ruthenium monoboride (space group Immm, no. 71) by r²SCAN+rVV10 => average DOS within approximately ±0.2 eV of the Fermi level 0.292 states/eV per atom, mean Fermi speed 6.560 10⁵ m/s
NbCoPd (space group Imm2) by HSE06 (remark: doubtful) => average DOS within approximately ±0.2 eV of the Fermi level 0.369 states/eV per atom, mean Fermi speed 2.893 10⁵ m/s
ScCdPd$_{4}$ (space group F-43m, no. 216), lattice fixed to that of ScCdNi$_{4}$ by WC => average DOS within approximately ±0.2 eV of the Fermi level 0.311 states/eV per atom
Zr4Si2CN (space group P-3m1), -0.75% biaxial strain in the (0001) plane by HSE06 => average DOS within approximately ±0.2 eV of the Fermi level 0.287 states/eV per atom, E(ε) − E(0) 1.511 meV/atom, average in-plane normal stress (+ tensile, − compressive) -2.070 GPa
TiNi2P2 (space group I4/mmm), on the lattice of ScNi2P2 by r2SCAN => average DOS within approximately ±0.2 eV of the Fermi level 0.415 states/eV per atom, isotropically averaged Drude plasma energy 2.909 eV, ω$_{p}$ (basal plane) 3.041 eV, intraband plasma energy for polarisation parallel to the c axis 2.623 eV, directionally averaged resistivity–mean free path product 21.62 10⁻¹⁶ Ω m², product of resistivity and electron mean free path in the ab plane 19.53 10⁻¹⁶ Ω m²
GdSnS (space group P4/nmm, no. 129) by PBEsol => average DOS within approximately ±0.2 eV of the Fermi level 0.456 states/eV per atom, near-E$_{F}$ spin polarization -9.73 %, elastic constant C$_{11}$ 37.65 GPa, elastic constant C$_{12}$ 36.94 GPa, elastic constant C$_{13}$ 23.25 GPa, elastic constant C$_{33}$ 83.85 GPa
InB$_{4}$N$_{3}$As$_{2}$ (space group R3m, no. 160) by HSE12 => average DOS within approximately ±0.2 eV of the Fermi level 0.014 states/eV per atom
Cu3Se2 (space group R32) by LDA => average DOS within approximately ±0.2 eV of the Fermi level 0.866 states/eV per atom